PBEsol+DMFT run on ScNb₂O₆ (P2₁/c, No. 14) finished: largest lasting moment of a d shell in the paramagnet = 0.206 μB, largest instantaneous moment of a d shell = 1.407 μB, mass enhancement of the quasiparticles = 1.232